Computed values

Compound & Symmetry & Case & Method & Remark & Result \\
\hline
the gas-phase dissociation Pt(PMe3)⁺ → Pt + PMe3⁺ & - & - & ωB97M-V//ωB97X-D3(BJ) & not checked against measurements; unsure, as CCSD(T) disagrees; includes a large, rough spin-orbit shift; a ground state's spin is unsure & dissociation energy D_0 3.98 eV \\
orthorhombic HfZrO$_{4}$ & Cmmm, #65 & point defect S$_{\mathrm{O}}$, at the 4j position with 2 hafnium and 1 zirconium neighbors averaging 2.10 Å away, using elemental reservoirs & HSE06 hybrid DFT & an unsure finite-size correction; not checked against measurements & formation energy E$_{f}$ of the defect with charge +6 for a Fermi level at the top of the valence band -7.16 eV \\
bcc W(110) with 4.4 O atoms per nm², deposited at random and annealed & - & mean of 2 samples, 114 Å² surface cell & LAK + Boltzmann transport & the same calculation in r2SCAN missed its lab check & fraction of drift momentum lost in surface scattering, 1 - p (0 if specular) 0.548; ⟨Δρ·d⟩ per surface, average over current directions, thick film 8.95 μΩ cm nm; surface-scattering contribution to the resistivity–thickness product per surface, thick-film limit, current along [001] 11.68 μΩ cm nm; surface-scattering contribution to the resistivity–thickness product per surface, thick-film limit, current along [1-10] 6.21 μΩ cm nm \\
cubic Cu & Fm-3m, #225 & pair of substitutional chlorine (replacing copper) and interstitial nitrogen atoms, supercell with 108 lattice sites & RPBE on rescaled r2SCAN geometries & not checked against measurements; only an order of magnitude, with no vibrational entropy & log₁₀ K$_{eq}$ for the pairing reaction X + Y ⇌ XY at 100 °C (dilute limit, concentrations normalized per host atom) 4.4; log₁₀ K$_{eq}$ for the pairing reaction X + Y ⇌ XY at 400 °C (dilute limit, concentrations normalized per host atom) 2.9 \\
amorphous InGaZnO4 of low density (5.53 g/cm³) & - & In atom (with a share of the trapped electrons; neighbours O at 2.13, 2.23 and 2.30 Å; nearest metal Zn at 2.82 Å; 4.48 Å from the defect) at interstitial H (charge -1; as a hydroxyl; nearest metals Zn at 2.3 Å, Zn at 2.4 Å, Ga at 3.0 Å, In at 3.0 Å and Zn at 3.0 Å) & LAK on r2SCAN geometries & such values missed their lab check, which had only other elements; a learned potential made the glass; metals trap two of the electrons, and in HSE06 such forms are almost never as stable as charge +1; includes a lasting rearrangement of the glass; the sign means little, as η is near 1 & quadrupole coupling constant C_Q of ¹¹⁵In -317 MHz; η$_{Q}$ 0.92 \\
Si–Si bond cleavage in the silicon cluster model Si(SiH$_{3}$)$_{2}$(OH)-SiH$_{3}$ by HF$_{2}$⁻ in the presence of NH$_{4}$⁺ in aqueous solution & - & 3 additional explicit water molecules, 1 M preassociated etchant, associative pathway & r2SCAN-D4/SMD//B3LYP-D4 & this method missed its lab check & ΔG‡(25 °C, largest rise from reactants or any earlier minimum) 91.1 kJ mol⁻¹; base-10 logarithm of the per-bond Eyring rate in s⁻¹ at 25 °C and a pre-associated etchant concentration of 1 mol L⁻¹ -3.2 \\
the reaction SiCH2CHCH2* → CH2CHCH2* + Si* on Co/Si-terminated CoSi(100) & - & - & rev-vdW-DF2 & - & transition-state C–Si bond length for the bond being broken 2.23 Å; imaginary frequency of the transition state (magnitude, rigid slab) 76 cm^-1; Q$_{ads}$^TS (Bader, net) -0.57 e; ZPE difference between transition state and initial state -0.03 eV \\
bond scission in a free InF$_{3}$(CO) molecule to form InF$_{3}$ and CO & - & - & r2SCAN-D4//ωB97X-D3(BJ) & not checked against measurements & bond dissociation energy (BDE) at 0 K 0.51 eV \\
CH$_{3}$C(CH$_{2}$)CH$_{2}$ adspecies on the Si termination of tetragonal WSi$_{2}$(112) & - & - & RPBE//rev-vdW-DF2 & the same calculation in rev-vdW-DF2 missed its lab check & formation energy w.r.t. CH$_{4}$(g) + H$_{2}$(g) 3.58 eV \\
dissociative electron capture by gaseous GaFBr to give GaBr⁻ and atomic fluorine & - & - & PBE0-D3(BJ)//ωB97X-D3(BJ) & not checked against measurements & thermochemical reaction threshold ΔE(0 K) 2.73 eV \\
argutite (GeO$_{2}$) & - & V$_{\mathrm{Ge}}$–V$_{\mathrm{O}}$ pair, charge -1, spin 1/2, about Cs symmetry, nucleus: O with 3 Ge at 1.87 to 1.92 Å, 2.65 Å from the atom with the most spin, mean of 2 alike & PBEsol on HSE06 geometries & - & ¹⁷O Fermi contact term -0.53 MHz; ¹⁷O axial hyperfine parameter b with A∥ = a + 2b -5.11 MHz; nuclear quadrupole coupling constant of ¹⁷O 7.07 MHz; ∫(ρ↑ − ρ↓) dV over the atom's Voronoi cell 0.029 electrons \\
α-Al2O3 & R-3c & C on O's site, charge +2, C1 symmetry, local vibrational mode: the only one & PBEsol at r2SCAN's lattice & its lab check passed, but had no case like this; may lie within the host's longitudinal optical band & harmonic wavenumber ν̃ 904 cm^-1 \\
the reactant complex of the gas-phase reaction Hf(CH3O)3Cp + Si(OH)2(OSiH3)2 → Hf(OSi(OH)(OSiH3)2)(CH3O)3 + CpH & - & singlet; second reactant: a molecular model of a geminal silanol; surface modeled: silica & PBE0-D3(BJ)//ωB97X-D3(BJ) & not checked against measurements & enthalpy relative to the separated reactants at 298 K -59.2 kJ mol⁻¹ \\
Ru(0001)-p(2×2)-O (θ = 1/4, hcp sites) & - & surface Ru atom (bonded to 9 Ru, and to Cl of the adsorbate; 1.2 Å below the adsorbate-free surface's top heavy atom; one of 2 alike) beside reacted SOCl2 (split into OS (on Ru) and 2 × Cl (on Ru)), areal coverage of 0.99 per square nanometer & r2SCAN+rVV10 & other products may be lower & minimum Ru–Ru bond length 2.57 Å; max. Ru-Ru bond distance 2.71 Å; r(Ru_surf–Cl_ads) 2.45 Å \\
elementary step Al(CH$_{3}$CH(CH$_{3}$)O)I* → CH$_{3}$CH(CH$_{3}$)O* + AlI* on Al$_{3}$Ti(110) (Al termination) & - & - & harmonic transition-state theory on optB88-vdW//rev-vdW-DF2 & the same calculation in rev-vdW-DF2 missed its lab check on barriers; the saddle has no imaginary mode on a rigid slab & log10(k$_{1}$/s⁻¹), forward step, T = 200 °C 4.2; log10(k$_{1}$/s⁻¹), forward step, T = 300 °C 5.7; log10(k$_{1}$/s⁻¹), forward step, T = 400 °C 6.7; base-10 logarithm of the per-site reverse rate constant in s⁻¹ at 300 °C and unit coverages 10.2 \\
gas-phase electron-impact dissociative ionization e + IrH$_{3}$ → IrH$_{2}$⁺ + H + 2e & - & - & ωB97M-V//ωB97X-D3(BJ) & not checked against measurements & thermochemical reaction threshold ΔE(0 K) 11.84 eV \\